We ran RPBE on indium(III) phosphide [F-43m] ([221] tensile deformation with full transverse and shear relaxation) and found that its true stress at 1% elongation is 0.87 GPa, its true stress at 2.5% elongation is 2.14 GPa, its true stress at 5% elongation is 4.09 GPa, its true stress at 7.5% elongation is 5.79 GPa, its true stress at 10% elongation is 7.21 GPa and its true stress at 12.5% elongation is 8.32 GPa. When Te on As's site in zinc-blende GaAs [F-43m] (charge +1, no free-carrier scattering, 1e20 defects/cm³) is calculated with HSE06 (partly with r2SCAN force constants) + T-matrix and Boltzmann transport (remark: the same calculation in r2SCAN missed its lab check on dopants that give free carriers), the average phonon-defect scattering rate at 0.5 THz due to the mass difference only is 0.0061 ns⁻¹, the average phonon-defect scattering rate at 1 THz due to the mass difference only is 0.13 ns⁻¹, the average phonon-defect scattering rate at 1.5 THz due to the mass difference only is 1.1 ns⁻¹, the average phonon-defect scattering rate at 2 THz due to the mass difference only is 9.8 ns⁻¹, the average phonon-defect scattering rate at 3 THz due to the mass difference only is 6.5 ns⁻¹ and the average phonon-defect scattering rate at 4 THz due to the mass difference only is 3.1 ns⁻¹.